Calculated properties

HSE06 + SOC predicts that beta-RuP4 (P-1) has a largest principal value of the undoped σ/τ tensor at 900 K of 0.00012 ×10¹⁸ per Ω m s, an electrical conductivity divided by relaxation time (undoped, second-best conducting axis, 900 K) of 6.9e-05 ×10¹⁸ per Ω m s and an undoped σ/τ along the least conducting axis at 900 K of 5.9e-05 ×10¹⁸ per Ω m s.
r2SCAN + SOC gives monoclinic RhSnS (#14) (remark: The undoped crystal's own electrons and holes change the coefficient by 10 μV/K or more up to 10¹⁸ per cm³ at 300 K, up to 10¹⁹ at 600 K and up to 10²⁰ at 900 K, and the second set's often at heavier doping and lower temperature too. Those values hang on the gap, and on giving electrons and holes the same relaxation time. r2SCAN usually makes a gap too narrow. HSE06 gives these bands a gap of 0.53 eV) an undoped σ/τ along the least conducting axis at 300 K of 0.025 ×10¹⁸ per Ω m s, an undoped σ/τ along the least conducting axis at 600 K of 0.87 ×10¹⁸ per Ω m s and an undoped σ/τ along the least conducting axis at 900 K of 3.5 ×10¹⁸ per Ω m s.
r2SCAN + SOC gives TeSe2 (R-3m) (remark: The undoped crystal's own electrons and holes change the coefficient by 10 μV/K or more up to 10¹⁹ per cm³ at 300 K, up to 10²⁰ at 600 K and up to 10²⁰ at 900 K, and the second set's often at heavier doping and lower temperature too. Those values, of which some even have their sign reversed, hang on the gap, and on giving electrons and holes the same relaxation time. r2SCAN usually makes a gap too narrow. HSE06 gives these bands a gap of 0.21 eV) an intrinsic σ/τ along the a axis at 300 K of 0.21 ×10¹⁸ per Ω m s, an intrinsic σ/τ along the a axis at 600 K of 1.5 ×10¹⁸ per Ω m s, an intrinsic σ/τ along the a axis at 900 K of 3.7 ×10¹⁸ per Ω m s, an intrinsic electrical conductivity in the c direction divided by the relaxation time at 300 K of 0.21 ×10¹⁸ per Ω m s, an intrinsic electrical conductivity in the c direction divided by the relaxation time at 600 K of 0.92 ×10¹⁸ per Ω m s and an intrinsic electrical conductivity in the c direction divided by the relaxation time at 900 K of 1.8 ×10¹⁸ per Ω m s.
r2SCAN + SOC predicts that rhombohedral PrZnPO has an undoped electrical conductivity over relaxation time at 900 K of 0.0017 ×10¹⁸ per Ω m s.
HSE06 + SOC gives Ag2GeTe2Se (Cmc21) an undoped electrical conductivity over relaxation time at 300 K of 7.7e-05 ×10¹⁸ per Ω m s, an undoped electrical conductivity over relaxation time at 600 K of 0.033 ×10¹⁸ per Ω m s and an undoped electrical conductivity over relaxation time at 900 K of 0.26 ×10¹⁸ per Ω m s.
r2SCAN + SOC predicts that orthorhombic IrAsS (#29) has an undoped electrical conductivity over relaxation time at 900 K of 0.00046 ×10¹⁸ per Ω m s.
r2SCAN + SOC predicts that Ag2HgSnTe2Se2 (Fmm2) (remark: The undoped crystal's own electrons and holes change the coefficient by 10 μV/K or more up to 10¹⁹ per cm³ at 300 K, up to 10²⁰ at 600 K and up to 10²⁰ at 900 K, and the second set's often at heavier doping and lower temperature too. Those values, of which some even have their sign reversed, hang on the overlap, and on giving electrons and holes the same relaxation time. r2SCAN can close a real gap. HSE06 gives these bands a gap of 0.12 eV) has an undoped electrical conductivity over relaxation time at 300 K of 1.1 ×10¹⁸ per Ω m s, an undoped electrical conductivity over relaxation time at 600 K of 3.2 ×10¹⁸ per Ω m s and an undoped electrical conductivity over relaxation time at 900 K of 6.2 ×10¹⁸ per Ω m s.
r2SCAN + SOC gives Sr2Sb2O2Se3 (C2/m) (remark: The undoped crystal's own electrons and holes change the coefficient by 10 μV/K or more up to 10¹⁸ per cm³ at 900 K, and the second set's often at heavier doping and lower temperature too. Those values hang on the gap, and on giving electrons and holes the same relaxation time. r2SCAN usually makes a gap too narrow. HSE06 gives these bands a gap of 1.12 eV) a largest principal value of the undoped σ/τ tensor at 600 K of 0.0018 ×10¹⁸ per Ω m s, a largest principal value of the undoped σ/τ tensor at 900 K of 0.062 ×10¹⁸ per Ω m s, an electrical conductivity divided by relaxation time (undoped, second-best conducting axis, 600 K) of 0.0017 ×10¹⁸ per Ω m s, an electrical conductivity divided by relaxation time (undoped, second-best conducting axis, 900 K) of 0.058 ×10¹⁸ per Ω m s, an undoped σ/τ along the least conducting axis at 600 K of 0.00016 ×10¹⁸ per Ω m s and an undoped σ/τ along the least conducting axis at 900 K of 0.0057 ×10¹⁸ per Ω m s.
HSE06 + SOC gives trigonal RbAu₃Se₂ (#164) an intrinsic σ/τ along the a axis at 900 K of 0.00015 ×10¹⁸ per Ω m s and an intrinsic electrical conductivity in the c direction divided by the relaxation time at 900 K of 7.3e-05 ×10¹⁸ per Ω m s.
r2SCAN + SOC predicts that trigonal BaAg₂Se₂ (#164) (remark: The undoped crystal's own electrons and holes change the coefficient by 10 μV/K or more up to 10¹⁸ per cm³ at 900 K, and the second set's often at heavier doping and lower temperature too. Those values hang on the gap, and on giving electrons and holes the same relaxation time. r2SCAN usually makes a gap too narrow. HSE06 gives these bands a gap of 1.50 eV) has an undoped electrical conductivity over relaxation time at 600 K of 0.00012 ×10¹⁸ per Ω m s and an undoped electrical conductivity over relaxation time at 900 K of 0.0074 ×10¹⁸ per Ω m s.
HSE06 + SOC gives Al2GeO (I-42d) an undoped electrical conductivity over relaxation time at 300 K of 18 ×10¹⁸ per Ω m s, an undoped electrical conductivity over relaxation time at 600 K of 21 ×10¹⁸ per Ω m s and an undoped electrical conductivity over relaxation time at 900 K of 26 ×10¹⁸ per Ω m s.
r2SCAN + SOC predicts that K2NiAs2 (Cmcm) (remark: The undoped crystal's own electrons and holes change the coefficient by 10 μV/K or more up to 10¹⁸ per cm³ at 300 K, up to 10²⁰ at 600 K and up to 10²⁰ at 900 K, and the second set's often at heavier doping and lower temperature too. Those values, of which some even have their sign reversed, hang on the gap, and on giving electrons and holes the same relaxation time. r2SCAN usually makes a gap too narrow. HSE06 gives these bands a gap of 1.41 eV) has an intrinsic σ/τ along the a axis at 300 K of 0.037 ×10¹⁸ per Ω m s, an intrinsic σ/τ along the a axis at 600 K of 1.9 ×10¹⁸ per Ω m s, an intrinsic σ/τ along the a axis at 900 K of 7.2 ×10¹⁸ per Ω m s, a b-axis electrical conductivity per relaxation time σ/τ of the undoped material at 300 K of 0.00024 ×10¹⁸ per Ω m s, a b-axis electrical conductivity per relaxation time σ/τ of the undoped material at 600 K of 0.022 ×10¹⁸ per Ω m s and a b-axis electrical conductivity per relaxation time σ/τ of the undoped material at 900 K of 0.14 ×10¹⁸ per Ω m s.
HSE06 + SOC gives cubic lead(IV) sulfide (#205) an undoped electrical conductivity over relaxation time at 600 K of 0.00034 ×10¹⁸ per Ω m s and an undoped electrical conductivity over relaxation time at 900 K of 0.020 ×10¹⁸ per Ω m s.
r2SCAN + SOC gives CaAg2SnS4 (I-42m) an intrinsic σ/τ along the a axis at 900 K of 0.0014 ×10¹⁸ per Ω m s and an intrinsic electrical conductivity in the c direction divided by the relaxation time at 900 K of 0.0015 ×10¹⁸ per Ω m s.
r2SCAN + SOC predicts that tetragonal HgCdTe₂ (#115) (remark: The undoped crystal's own electrons and holes change the coefficient by 10 μV/K or more up to 10¹⁸ per cm³ at 300 K, up to 10¹⁹ at 600 K and up to 10¹⁹ at 900 K, and the second set's often at heavier doping and lower temperature too. Those values, of which some even have their sign reversed, hang on the gap, and on giving electrons and holes the same relaxation time. r2SCAN usually makes a gap too narrow. HSE06 gives these bands a gap of 0.45 eV) has an undoped electrical conductivity over relaxation time at 300 K of 0.15 ×10¹⁸ per Ω m s, an undoped electrical conductivity over relaxation time at 600 K of 0.67 ×10¹⁸ per Ω m s and an undoped electrical conductivity over relaxation time at 900 K of 1.4 ×10¹⁸ per Ω m s.
r2SCAN + SOC gives Ag4SiO4 (P42/n) (remark: The undoped crystal's own electrons and holes change the coefficient by 10 μV/K or more up to 10¹⁸ per cm³ at 900 K, and the second set's often at heavier doping and lower temperature too. Those values hang on the gap, and on giving electrons and holes the same relaxation time. r2SCAN usually makes a gap too narrow. HSE06 gives these bands a gap of 1.84 eV) an undoped electrical conductivity over relaxation time at 600 K of 0.00052 ×10¹⁸ per Ω m s and an undoped electrical conductivity over relaxation time at 900 K of 0.021 ×10¹⁸ per Ω m s.